First-principles data

Crystal; Symmetry; Case; Theory; Remark; Result
UTm₆O₁₂; No. 148; hydrogen in an interstitial position (Hᵢ); DD-RSH-CAM; "further charges may be stable; 4f levels left out"; "trap level E_t − E_v (+1/0) 4.22 eV; donor ionization energy (+1/0) 1.08 eV; acceptor ionization energy (0/-1) 4.70 eV; trap depth E_c − E_t (0/-1) 0.59 eV"
Sr₂NO₆H₃; No. 189; sulfur substituting for oxygen (S(O)), site 3f at 0.81 0 0; HSE06; -; "trap level E_t − E_v (+2/0) 1.65 eV; trap depth E_c − E_t (+2/0) 3.09 eV"
NaCl-type LaP; -; interstitial lanthanum (Laᵢ); r2SCAN+rVV10 with HSE06 band edges; further charges may be stable; "trap level E_t − E_v (+3/+2) 0.12 eV; trap depth E_c − E_t (+3/+2) 0.01 eV; trap level E_t − E_v (+2/+1) 0.12 eV; trap depth E_c − E_t (+2/+1) 0.00 eV; trap level E_t − E_v (+1/0) 0.12 eV; donor ionization energy (+1/0) 0.00 eV"
cubic Y₃KF₁₀; -; hydrogen in an interstitial position (Hᵢ); DD-RSH-CAM; -; "trap level E_t − E_v (+1/-1) 8.73 eV; trap depth E_c − E_t (+1/-1) 4.14 eV"
SbAsTeSe₂; No. 160; fluorine substituting for tellurium (F(Te)); HSE06; -; "trap level E_t − E_v (+1/0) 0.48 eV; donor ionization energy (+1/0) 0.00 eV"
stannite Ag2CdGeSe4; I-42m; N on Se's site; DD-RSH-CAM; -; "acceptor ionization energy (0/-1) 0.46 eV; trap depth E_c − E_t (0/-1) 0.73 eV"
K2NiF4-type HfSr₂O₄; -; nitrogen substituting for oxygen (N(O)), site 4c at 0 0.5 0; r2SCAN with HSE06 band edges; "further charges may be stable; The perfect crystal gains by a distortion that a defect or a carrier set off in another calculation, so it is probably unstable at 0 K, and these numbers are for the undistorted form"; "acceptor ionization energy (0/-1) 1.98 eV; trap depth E_c − E_t (0/-1) 3.29 eV"
rutile SnO2; P42/mnm; N on O's site; r2SCAN; "N_O(+4) may not be converged; the host may rearrange around N_O(+4)"; trap level E_t − E_v (+4/0) -0.21 eV
La2MgGeO6; R-3; Ni on Mg's site; HSE06; -; "trap level E_t − E_v (+2/+1) 0.93 eV; trap depth E_c − E_t (+2/+1) 5.07 eV; trap level E_t − E_v (+1/0) 0.95 eV; donor ionization energy (+1/0) 5.04 eV; acceptor ionization energy (0/-1) 5.18 eV; trap depth E_c − E_t (0/-1) 0.81 eV"
W₂Li₂O₇; No. 2; interstitial oxygen (Oᵢ); HSE06; -; "trap level E_t − E_v (+2/+1) 1.30 eV; trap depth E_c − E_t (+2/+1) 3.81 eV; trap level E_t − E_v (+1/0) 1.70 eV; donor ionization energy (+1/0) 3.41 eV; trap level E_t − E_v (0/-2) 3.15 eV; trap depth E_c − E_t (0/-2) 1.96 eV"
α-Si3N4; P31c; As on N's site, site 6c at 0.0 0.69 0.04; r2SCAN with HSE06 band edges; further charges may be stable; "trap level E_t − E_v (+4/+2) 0.06 eV; trap depth E_c − E_t (+4/+2) 6.08 eV; trap level E_t − E_v (+2/+1) 0.89 eV; trap depth E_c − E_t (+2/+1) 5.25 eV; trap level E_t − E_v (+1/0) 1.35 eV; donor ionization energy (+1/0) 4.79 eV"
In₃CuP₂Te₂; No. 115; fluorine substituting for tellurium (F(Te)); r2SCAN+rVV10 with HSE06 band edges; -; "trap level E_t − E_v (+1/-1) 0.65 eV; trap depth E_c − E_t (+1/-1) 0.16 eV"
ZnSb₂O₆; No. 136; hydrogen in an interstitial position (Hᵢ); DD-RSH-CAM; -; "trap level E_t − E_v (+1/0) 4.07 eV; donor ionization energy (+1/0) 0.03 eV"
SnSr₃As₄; No. 62; oxygen substituting for arsenic (O(As)), site 4c at 0.18 0.25 0.79; r2SCAN+rVV10 with HSE06 band edges; -; "trap level E_t − E_v (+1/-1) 0.63 eV; trap depth E_c − E_t (+1/-1) 0.52 eV"
SnS₂; No. 227; phosphorus substituting for sulfur (P(S)); HSE06; further charges may be stable; "trap level E_t − E_v (+3/-1) 1.17 eV; trap depth E_c − E_t (+3/-1) 0.90 eV"
argyrodite Ag₈GeS₆; -; vacant silver site (Va(Ag)), site 4a at 0.01 0.02 0; r2SCAN with HSE06 band edges; -; "acceptor ionization energy (0/-1) 0.06 eV; trap depth E_c − E_t (0/-1) 1.48 eV"
Bi₂CaO₄; No. 15; vacant bismuth site (Va(Bi)), site 8f at 0.08 0.26 0.99; r2SCAN with HSE06 band edges; further charges may be stable; "trap level E_t − E_v (-2/-3) 1.75 eV; trap depth E_c − E_t (-2/-3) 1.92 eV"
BeCd₃Te₄; No. 215; indium substituting for cadmium (In(Cd)); DD-RSH-CAM; further charges may be stable; "trap level E_t − E_v (+1/-1) 2.09 eV; trap depth E_c − E_t (+1/-1) 0.36 eV"
monoclinic HfO₂; -; indium–carbon complex (In(Hf)–C(O)); r2SCAN; the host may rearrange around C_O–In_Hf(+5); trap level E_t − E_v (+5/+3) 1.58 eV
As2Se3; Pnma; Se on As's site, site 4c at 0.37 0.25 0.96; r2SCAN+rVV10 with HSE06 band edges; The perfect crystal gains by a distortion that a defect or a carrier set off in another calculation, so it is probably unstable at 0 K, and these numbers are for the undistorted form; "trap level E_t − E_v (+1/-1) 0.71 eV; trap depth E_c − E_t (+1/-1) 0.57 eV"
BaP10; Cmc21; O on P's site, site 4a at 0 0.19 0.58; r2SCAN with HSE06 band edges; -; "trap level E_t − E_v (+1/-1) 1.06 eV; trap depth E_c − E_t (+1/-1) 0.88 eV"
CdInPS; R3m; C on P's site; r2SCAN+rVV10 with HSE06 band edges; -; "acceptor ionization energy (0/-1) 0.06 eV; trap depth E_c − E_t (0/-1) 1.52 eV"
Sc₂Se₃; No. 70; vacant scandium site (Va(Sc)), site 16g at 0.12 0.12 0.38; r2SCAN with HSE06 band edges; further charges may be stable; "trap level E_t − E_v (+1/-1) 0.34 eV; trap depth E_c − E_t (+1/-1) 1.12 eV; trap level E_t − E_v (-1/-3) 0.48 eV; trap depth E_c − E_t (-1/-3) 0.98 eV"
2H-MoS₂; No. 194; arsenic substituting for molybdenum (As(Mo)); DD-RSH-CAM; -; "acceptor ionization energy (0/-1) 0.36 eV; trap depth E_c − E_t (0/-1) 1.11 eV"